r2SCAN meta-GGA predicts that a Bi substitutional on Se in ordered MgSe₀.₅Te₀.₅ in R3m, rhombohedral (1 in 16) has a substitution energy of 3.5 eV.
HSE06 hybrid DFT gives a Nb substitutional on Ge in double perovskite GeLa₂MgO₆ (1 in 4) a substitution energy of -1.9 eV.
GGA-PBEsol gives Sn substituting for Mo in Mo2GaC MAX phase in P63/mmc (1 in 16) a substitution energy of 3.3 eV.
GGA-PBEsol gives a Zn substitutional on In in InN₃Sc₂ in Pmmm, orthorhombic (1 in 4) a substitution energy of 0.9 eV.
rev-vdW-DF2 gives an In substitutional on Zn (next to 4 Al, 4 Ta and 4 Zn) in Al₃Ta₂Zn₃ in Pmmm, orthorhombic (1 in 12) (remark: doubtful: it includes the strain energy of another functional's geometry) a substitution energy of 1.1 eV.
GGA-PBEsol predicts that a Si substitutional on Ge (4-fold site) in Ge₃La₂Rh₄Zn in C222, orthorhombic (1 in 9) has a substitution energy of -0.3 eV.
PET-OMAD-S (machine-learned potential) gives an Al substitutional on Ge (site 3 of 3) in Ca₂Ge₄Pt₃Ta in C222, orthorhombic (1 in 12) a substitution energy of 0.7 eV.
MACE-MPA-0 (machine-learned potential) gives a Se substitutional on O in 3R-CuInO₂ (1 in 14) a substitution energy of 3.2 eV.
GGA-PBEsol gives a Pb substitutional on Ta (next to 13 Mn and 3 Ta) in Mn₃Ta in P3m1, trigonal (1 in 9) (remark: not the ground state; doubtful) a substitution energy of 2.5 eV.
DFT-LDA gives an Ir substitutional on Fe in CsCl-type AlFe (1 in 16) (remark: doubtful: it includes the strain energy of another functional's geometry) a substitution energy of 0.5 eV.
SevenNet-0 (machine-learned potential) gives an Al substitutional on Zn (next to 3 Pt and 5 Zn) in Ca₃Pt₄Zn₇ in P1̄, triclinic (1 in 14) a substitution energy of -0.7 eV.
PET-MAD-S 1.6 (machine-learned potential) predicts that a S substitutional on Te in BiSr₄Te₃ in Pm3̄m, cubic (1 in 12) has a substitution energy of -0.5 eV.
r2SCAN meta-GGA predicts that a Hf substitutional on Nb in Al₂C₂NbTi₃ in P3m1, trigonal (1 in 4) has a substitution energy of 0.0 eV.
r2SCAN meta-GGA predicts that Ir substituting for Hf in 1T-HfTe2 in P-3m1 (1 in 9) (remark: doubtful: it includes the strain energy of another functional's geometry) has a substitution energy of 2.8 eV.
optB88-vdW gives I substituting for Te (site 1 of 5) in CdHg5SeTe5 in P1 (1 in 10) a substitution energy of -0.3 eV.
DFT-LDA predicts that an In substitutional on Al (site 1 of 2) in Al₄Co₂CuNi in Amm2, orthorhombic (1 in 16) (remark: doubtful: it includes the strain energy of another functional's geometry) has a substitution energy of 1.7 eV.